Calculated properties

[DFT (r2SCAN)] wurtzite Al0.75Sc0.25N with carbon and oxygen impurities occupying 2.08% and 2.08% of the anion sublattice, respectively, fully relaxed, single Al36Sc12CN46O SQS (remark: the same calculation in r2SCAN+rVV10 missed its lab check): in-plane optical dielectric constant (perpendicular to c) = 4.79, electronic dielectric constant along [0001] = 5.10
[r²SCAN with half a core hole] a-InGaZnO4, O atom (neighbours Ga at 1.85 Å (which has 4 O), Ga at 1.86 Å (4 O), Zn at 2.00 Å (4 O); 2.83 Å from the defect) at an O vacancy (charge +2; the missing O was bonded to 1 In and 2 Ga; nearest metals In at 2.1 Å, Ga at 2.6 Å, Ga at 2.7 Å, Ga at 2.8 Å and Zn at 3.0 Å), broadening of 1 eV, energy axis shifted so the ZnO peak matches experiment (remark: such values missed their lab check; a learned potential made the glass; includes a lasting rearrangement of the glass): leading-edge position of the O K-edge XAS at σ_abs = 0.25 Mb = 532.83 eV, center of gravity of the O K-edge absorption from 528 to 548 eV = 539.05 eV, 1st peak energy in O K-XANES (of 4 peaks) = 535.8 eV, E_peak (O K-edge XAS, 2nd of 4 peaks) = 537.2 eV, oxygen K-edge NEXAFS peak position (3rd peak out of 4) = 540.5 eV, oxygen K-edge absorption peak energy (4th of 4 peaks) = 544.4 eV
[transition-state theory on HSE06-D3(BJ)//r²SCAN+rVV10] Si(100)-(2×1), with one H on each dimer atom, reaction Si-H* + Mo(NMe2)4 → Si-NMe2* + MoH(NMe2)3 (Mo(NMe2)4 = tetrakis(dimethylamido)molybdenum), 1.18 nm² cell, gas at 10 Pa (remark: r2SCAN+rVV10 missed its lab check on sticking probabilities; an electron probably moves on adsorption; from a constrained structure, not a true saddle; with estimated vibrations): log10 of the net rate per site in s⁻¹ at 150 °C, for this reaction in the absence of competing ones = -6.4, log10 of the net rate per site in s⁻¹ at 250 °C, for this reaction in the absence of competing ones = -5.4, log10 of the net rate per site in s⁻¹ at 350 °C, for this reaction in the absence of competing ones = -4.7, log10 of the net rate per site in s⁻¹ at 450 °C, for this reaction in the absence of competing ones = -4.2
[r²SCAN+rVV10] otherwise H-covered Si(001)-2×1, with one Ge atom in the nearest like top site that isn't bonded to the site, reaction SiHCl3(g) → SiHCl2* + Cl* (dissociative adsorption) at the two atoms of one dimer (bare Si and bare Si), 2.36 nm² cell (remark: this method missed its lab check on barriers): activation energy from the adsorbed state = 0.18 eV, transition-state energy relative to the separated reactants = -0.18 eV, barrier for the reverse reaction = 2.23 eV, overall reaction barrier, maximum energy rise from any state to a subsequent state = 0.18 eV
[PBEsol ΔSCF on r²SCAN geometries] amorphous HfO2 layer between (001)-oriented TiN electrodes with an additional 5.2 oxygen atoms per square nanometre, Ti atom (bonded to 5 N at 2.04 to 2.14 Å and 1 Cl at 2.42 Å; bonded to the added Cl; in the electrode's outer plane) at Cl on O's site (2.3 Å into the amorphous HfO2 from the electrode's outer plane) in a stack (remark: atoms' shifts narrowly missed their lab check; one small model of the interface; the stack has a lower, rebuilt form): Ti 2p3/2 CEBE (zero at EF, scale calibrated to one measured line) = 455.88 eV, Ti 2p core-level shift (CLS) referenced to the mean binding energy within the electrode in the absence of the defect = 0.38 eV, ΔE_init(Ti 2p) relative to the mean binding energy inside the electrode of the defect-free cell = 0.36 eV, Ti 2p BE shift due to core-hole screening, relative to the mean line inside the electrode with the defect absent = 0.02 eV
[dielectric-dependent r²SCAN hybrid on r²SCAN geometries] Ge (Fd-3m), phosphorus on the germanium site at the undissociated screw dislocation, Burgers vector 1/2⟨110⟩, line along ⟨110⟩, core structure: glide set, reconstructed with a double period, one defect per 16.1 Å of line (remark: the same calculation in r2SCAN missed its lab check in Si; the clean core has a lower form, which was corrected for; an electronic state is unsure): Eb to the dislocation (q = +1, Eb > 0 attractive) = 0.20 eV
[PBE0-D3(BJ)//ωB97X-D3(BJ)] gaseous TaI2, name: tantalum diiodide (remark: the doublet is spin-contaminated, so the true gap may differ much; a ground state's spin is unsure): electronic energy of the S = 1/2 state relative to the S = 3/2 state = 0.30 eV
[ωB97M-V//ωB97X-D3(BJ)] gaseous RuS3, name: ruthenium trisulfide: Ru 4d character of the vertically ionized orbital = 66 %, S 3p character of the vertically ionized orbital = 22 %, Ru 5s character of the vertically ionized orbital = 12 %, root-mean-square (RMS) radius of the orbital from which the electron is removed in vertical ionization = 1.4 angstrom